DFT results

We ran r²SCAN on tetragonal ThTiO4 (I41/amd) and found that its mass density is 6.38 g cm⁻³, its formation energy with respect to competing phases is 32 meV/atom and its cohesive energy (E_coh) is 7.37 eV/atom.
We ran r2SCAN+rVV10 on tetragonal AgZnGaTe3 (I-42d) and found that its mass density is 5.88 g cm⁻³, its formation energy with respect to competing phases is 10 meV/atom and its cohesive energy (E_coh) is 2.94 eV/atom.
We ran r²SCAN on monoclinic Cu2CdGeTeS3 (Cm) and found that its mass density is 5.11 g cm⁻³, its formation energy with respect to competing phases is 41 meV/atom and its cohesive energy (E_coh) is 3.39 eV/atom.
We ran r²SCAN on Pd5CuBi2 (Pmma) and found that its mass density is 12.33 g cm⁻³, its formation energy with respect to competing phases is 49 meV/atom, its cohesive energy (E_coh) is 3.80 eV/atom and its total density of states (TDOS) at EF is 0.49 per eV per atom.